Computed values

We ran DD-PBE0 on an O vacancy in amorphous InGaZnO4 (168-atom sample no. 8, Fermi level at the conduction band minimum, against ½O2) (remark: a learned potential made the glass; not checked against measurements; corrected for the glass's own relaxation; a lower path may be missing) and found that its E_f + E_m (lowest formation energy, long-range migration barrier), q = +2 is 4.51 eV.